formula & space group & case & theory & remark & result & expt. \\
\hline
RuS$_{2}$ & Pa$\bar{3}$, no. 205 & lattice fixed to that of RuSe$_{2}$ & HSE03 & - & theoretical smallest valence-to-conduction band gap at the same k-point 1.605 eV & unstrained RuS2 (Pa-3): smallest direct gap 1.85 eV \\
GaBN$_{2}$ & P$\bar{4}$m2, no. 115 & - & r²SCAN & - & elastic stiffness c13 176.5 GPa; elastic stiffness c33 525.6 GPa; elastic stiffness c44 212.6 GPa; polycrystalline Poisson's ratio ν (Hill average) 0.222; H$_{V}$ (empirical estimate) 27.59 GPa; longitudinal sound velocity v$_{l}$ (polycrystalline) 9.780 km/s & - \\
CuInSiO4 & I212121 & at 3 GPa & MACE-MPA-0 (machine-learned potential) & doubtful: it relaxed to a cell whose proportions differ from the given one's by over 8% & volume 12.5 Å³/atom & - \\
I-AuBr & I4$_{1}$/amd, no. 141 & +2% (110) biaxial strain, out-of-plane dimension fixed & HSE06@PBE & - & theoretical smallest valence-to-conduction band gap at the same k-point 2.573 eV & - \\
SiGe & P3m1, no. 156 & under biaxial strain of +2% in the (10$\bar{1}$0) plane & GFN1-xTB (tight binding) & - & volume 23.7 Å³/atom & - \\
SnKP & P6$_{3}$mc, no. 186 & - & GW (G₀W₀@PBE) & - & theoretical smallest valence-to-conduction band gap at the same k-point 1.416 eV & - \\
wurtzite BeSe & - & - & GGA-PBEsol & - & elastic stiffness c33 180.3 GPa; elastic stiffness c44 43.95 GPa & - \\
GeSiC$_{2}$ & P3m1, no. 156 & under biaxial strain of -1% in the (0001) plane & GGA-PBEsol & - & ε(0) 10.7 & - \\